{"compound": "Al6C3N2", "space_group": "R-3m", "system": "chromium replacing aluminum (CrAl) (next to 3 C), on 1 of 18 sublattice sites", "method": "r2SCAN meta-GGA", "remark": "doubtful: the moment doesn't fit the electron count, so bands are partly filled on this k-mesh", "theoretical widest gap near the Fermi level [eV]": 0.668, "theoretical gap between filled and empty levels [eV]": 0.000}
{"compound": "stibioclaudetite (SbAsO3)", "method": "HSE06+D3(BJ)", "theoretical widest gap near the Fermi level [eV]": 4.461, "theoretical gap between filled and empty levels [eV]": 4.461}
{"compound": "cubic zirconium pyrovanadate", "space_group": "Pa-3", "system": "iridium replacing zirconium (Ir_Zr), on 1 of 4 sublattice sites", "method": "r2SCAN meta-GGA", "theoretical widest gap near the Fermi level [eV]": 1.218, "theoretical gap between filled and empty levels [eV]": 0.000, "measured": "undoped ZrV2O7 (Pa-3): optical gap = 2.05 eV (ceramic, 298 K, UV-vis absorption)"}
{"compound": "ZnCd3S3Te", "space_group": "P1", "system": "neutral tellurium-site vacancy (VTe) (next to 2 Cd and 2 Zn), 32 atoms per supercell", "method": "r2SCAN meta-GGA", "theoretical widest gap near the Fermi level [eV]": 1.416, "theoretical gap between filled and empty levels [eV]": 1.416}
{"compound": "ZnCdMgSe3", "space_group": "P6_3mc", "system": "neutral zinc-on-cadmium antisite (ZnCd), 36 atoms per supercell", "method": "r²SCAN+SOC", "theoretical widest gap near the Fermi level [eV]": 1.512, "theoretical gap between filled and empty levels [eV]": 1.512}
{"compound": "ordered GeS0.125Se0.875", "space_group": "Cm", "method": "SCAN+rVV10", "theoretical widest gap near the Fermi level [eV]": 1.019, "theoretical gap between filled and empty levels [eV]": 1.019}
{"compound": "Nb6Mg3O11", "space_group": "P-3m1", "method": "TM", "theoretical widest gap near the Fermi level [eV]": 0.265, "theoretical gap between filled and empty levels [eV]": 0.265}
{"compound": "Ta4Y11LaO28", "space_group": "C2/m", "method": "vdW-DF-C09", "theoretical widest gap near the Fermi level [eV]": 3.586, "theoretical gap between filled and empty levels [eV]": 3.586}